{"compound": "a shorted capacitor of wurtzite AlN (0001) between RuAl(110) electrodes", "system": "8 cation planes thick, CsCl-type RuAl strained to fit the film, abrupt single-domain model, polarized from bottom to top, with one N vacancy in the outermost layer at the top interface, one per 83 Å², neutral cell", "method": "PBEsol with a finer k-mesh on r²SCAN+rVV10 geometries", "remark": "not checked against measurements; the electrode is strained by up to 6.2%; an electrode reconstructed", "uncorrected E_form per vacancy with μ set by N₂ at 0 K [eV]": 2.70}
{"compound": "(001)-oriented polar orthorhombic Hf₀.₅Zr₀.₅O₂ film (space group Pca2_1) between two short-circuited CoAl(110) electrodes", "system": "8 cation planes thick, ordered alloy, CsCl-type CoAl strained to fit the film, abrupt single-domain model, polarization counted from cubic fluorite, polarized from bottom to top, with one O vacancy in the outermost layer at the top interface, one per 79 Å², neutral cell", "method": "spin-polarized r²SCAN+rVV10 on geometries relaxed without spin", "remark": "not checked against measurements; the electrode is strained by up to 6.9%; the defect may be spread over several sites", "uncorrected E_form per vacancy with μ set by O₂ at 0 K [eV]": 4.07}
{"compound": "shorted thin-film capacitor of wurtzite-structured AlN(0001) with O-terminated IrO₂(101) as top and bottom electrodes", "system": "8 cation planes thick, rutile IrO2 strained to fit the film, single domain, polarized from bottom to top, with one N vacancy in the outermost layer at the bottom interface, one per 50 Å², neutral cell", "method": "PBEsol on r²SCAN+rVV10 geometries", "remark": "not checked against measurements; an electrode reconstructed", "uncorrected E_form per vacancy with μ set by N₂ at 0 K [eV]": 0.29}